DFT results

When MoCo$_4$Al$_5$ [P4/mmm] (-3% biaxial (100) strain at constant perpendicular cell length) is calculated with r2SCAN meta-GGA, the DOS within ~0.2 eV of E$_F$ is 0.504 states/eV per atom, the total energy per atom referenced to zero strain is 32.10 meV/atom and the average in-plane stress (tensile positive) is -15.18 GPa.
When ZrPd$_5$In [P4/mmm] is calculated with HSE06 hybrid DFT, the DOS within ~0.2 eV of E$_F$ is 0.173 states/eV per atom, the G$_{VRH}$ is 58.72 GPa, the isotropic Young's modulus in the Voigt–Reuss–Hill (VRH) scheme is 154.8 GPa, the elastic modulus C$_{11}$ is 203.4 GPa, the elastic modulus C$_{12}$ is 104.0 GPa and the elastic modulus C$_{13}$ is 120.9 GPa.
We ran r²SCAN+D3(BJ) on NbMoSe$_4$ [Pm] and found that its DOS within ~0.2 eV of E$_F$ is 0.522 states/eV per atom, its G$_{VRH}$ is 32.42 GPa, its isotropic Young's modulus in the Voigt–Reuss–Hill (VRH) scheme is 79.89 GPa and its polycrystalline Poisson's ratio ν (Hill average) is 0.232.
We ran DFT-LDA on ScMnPd$_6$ [P4/mmm] and found that its DOS within ~0.2 eV of E$_F$ is 0.856 states/eV per atom, its spin polarization near the Fermi level is 5.81 %, its G$_{VRH}$ is 74.97 GPa, its isotropic Young's modulus in the Voigt–Reuss–Hill (VRH) scheme is 199.2 GPa, its elastic modulus C$_{11}$ is 252.8 GPa and its elastic modulus C$_{12}$ is 163.3 GPa.
We ran MS2 on Sr$_2$Rh$_2$GeSi [P4mm] ((001) plane strained biaxially by -1%) and found that its DOS within ~0.2 eV of E$_F$ is 0.510 states/eV per atom.
When trigonal Pd2AuTe6 [P-31m] is calculated with DFT (PBEsol), the DOS within ~0.2 eV of E$_F$ is 0.510 states/eV per atom.
We ran HSE06 hybrid DFT on L12 TiPd$_3$ [Pm$\bar{3}$m] ((111) plane strained biaxially by -2.4%) (remark: doubtful: the average over energy may be far from the value at the Fermi level itself, and can even change the other way) and found that its DOS within ~0.2 eV of E$_F$ is 0.280 states/eV per atom and its average Fermi velocity is 3.323 10⁵ m/s.
We ran DFT (PBEsol) on Pt$_2$SeO [P4/mmm] and found that its DOS within ~0.2 eV of E$_F$ is 0.607 states/eV per atom, its average Fermi velocity is 7.276 10⁵ m/s, its elastic modulus C$_{11}$ is 205.2 GPa, its elastic modulus C$_{12}$ is 204.3 GPa, its elastic modulus C$_{13}$ is 100.4 GPa and its elastic modulus C$_{33}$ is 366.8 GPa.
We ran DFT (PBEsol) on Nb2RuCo3Si4 [P-4m2] (at 15 GPa) and found that its DOS within ~0.2 eV of E$_F$ is 0.426 states/eV per atom.
We ran DFT (PBEsol) on Ti$_5$In [Cmmm] (+1.5% [010] uniaxial strain) and found that its DOS within ~0.2 eV of E$_F$ is 1.338 states/eV per atom, its total energy per atom referenced to zero strain is 0.388 meV/atom and its σ$_{uniaxial}$ (tensile > 0) is 0.813 GPa.
When VO2 [Fmm2] (on the lattice of TaO2) is calculated with SOGGA, the DOS within ~0.2 eV of E$_F$ is 0.486 states/eV per atom, the average Fermi velocity is 1.691 10⁵ m/s, the spin polarization near the Fermi level is -52.53 % and the largest atomic spin magnetic moment is 0.586 Bohr magnetons.
When Np$_2$Rh$_2$Sn [P4/mbm] (+2% [001] uniaxial strain) is calculated with TASK, the DOS within ~0.2 eV of E$_F$ is 1.873 states/eV per atom, the spin polarization near the Fermi level is 81.80 % and the largest atomic spin magnetic moment is 3.909 Bohr magnetons.